compound, space group, functional, remark, magnetization M [μB/atom]
potassium tetrachloridoferrate(III), Pnna, r2SCAN+U+rVV10, -, 0.00
η′-Sn5Cu6, -, LDA, -, 0.00
SrEr2O4, Pnma, HSE06, 4f moments left out, 0.00
Mn3Ni2O8, C2/m, PBEsol, -, 0.38
ScYSrTe4, P2/m, HSE06, -, 0.00
Al2SnO5, Cmcm, PBE0, -, 0.00
HfSc4CN4, R-3m, r2SCAN, the magnetic order is undecided, 0.01
NbZr4C5, C2/m, r2SCAN, -, 0.00
SnMgAg2SeS3, Cm, r2SCAN+rVV10, -, 0.00
GaInZn2O5, P63/mmc, HSE06, -, 0.00
magnesium thioindate, Imma, LDA, -, 0.00
ZnCu2GeTe2Se2, C2, HSE06, -, 0.00